Within DFT (PBE), BaAg2GeS4 (I-42m) (+2% biaxial strain in the (001) plane) is found to have a reciprocal of the direction-averaged inverse hole effective mass of 0.527 m0, a ΔE vs. the undeformed cell of 4.537 meV atom⁻¹ and an average in-plane stress (σ<sub>xx</sub> + σ<sub>yy</sub>)/2 (tensile > 0) of 1.484 GPa.

CdMnSe2 (Cm) was studied in r2SCAN meta-GGA (remark: doubtful), where its reciprocal of the direction-averaged inverse hole effective mass equals 0.456 m0.

β-tin nitride was studied in r2SCAN meta-GGA (remark: doubtful), where its reciprocal of the direction-averaged inverse hole effective mass equals 2.408 m0.

rhombohedral ordered Ge<sub>0.625</sub>Si<sub>0.375</sub> (R3m, #160) was studied in LAK, where its reciprocal of the direction-averaged inverse hole effective mass equals 0.139 m0.

Within DFT (PBE), matlockite (PbFCl) (P4/nmm) (at 6 GPa) is found to have a reciprocal of the direction-averaged inverse hole effective mass of 0.801 m0.

Within PBE+D3, wurtzite silicon carbide (biaxially strained by +0.8% in the (10-10) plane) is found to have a reciprocal of the direction-averaged inverse hole effective mass of 0.680 m0, a ΔE vs. the undeformed cell of 2.205 meV atom⁻¹ and an average in-plane stress (σ<sub>xx</sub> + σ<sub>yy</sub>)/2 (tensile > 0) of 4.273 GPa. Measurements on unstrained SiC (phase not stated) find a hole mass of 1 m_e (mean value).

orthorhombic CaSrHf<sub>2</sub>O<sub>6</sub> (Amm2, #38) was studied in r2SCAN meta-GGA, where its reciprocal of the direction-averaged inverse hole effective mass equals 1.284 m0.

Zn4Sn2SiGeO12 (R3) was studied in r2SCAN meta-GGA, where its reciprocal of the direction-averaged inverse hole effective mass equals 2.411 m0.

rhombohedral Li<sub>2</sub>TaAsO<sub>6</sub> (R3, #146) was studied in PW91, where its reciprocal of the direction-averaged inverse hole effective mass equals 2.432 m0.

Within DFT (PBE), GeSi2O6 (C2) (remark: doubtful) is found to have a reciprocal of the direction-averaged inverse hole effective mass of 3.448 m0.

LaTiNO2 (I212121) was studied in r2SCAN meta-GGA (remark: doubtful), where its reciprocal of the direction-averaged inverse hole effective mass equals 0.929 m0.

hexagonal K<sub>5</sub>NaSe<sub>3</sub> (P-62m, #189) was studied in DFT (PBEsol) (remark: doubtful), where its reciprocal of the direction-averaged inverse hole effective mass equals 0.642 m0.

monoclinic Sc<sub>2</sub>In<sub>2</sub>GaN<sub>5</sub> (Cm, #8) (strained +3% in shear between [100] and [010]) was studied in DFT (PBEsol), where its reciprocal of the direction-averaged inverse hole effective mass equals 0.479 m0, its ΔE vs. the undeformed cell equals 2.165 meV atom⁻¹ and its shear stress component equals 1.985 GPa.

monoclinic LiAgP<sub>2</sub>Se<sub>6</sub> (C2, #5) was studied in DFT (PBE), where its reciprocal of the direction-averaged inverse hole effective mass equals 0.438 m0.

rhombohedral PZT 50/50 (R3m, #160) was studied in r2SCAN meta-GGA, where its reciprocal of the direction-averaged inverse hole effective mass equals 0.658 m0.

Within rSCAN, trigonal ScInAl<sub>2</sub>N<sub>4</sub> (P3m1, #156) ((11-20) in-plane biaxial strain of -2.25%, no out-of-plane cell relaxation) is found to have a reciprocal of the direction-averaged inverse hole effective mass of 0.799 m0, a ΔE vs. the undeformed cell of 17.17 meV atom⁻¹ and an average in-plane stress (σ<sub>xx</sub> + σ<sub>yy</sub>)/2 (tensile > 0) of -9.846 GPa.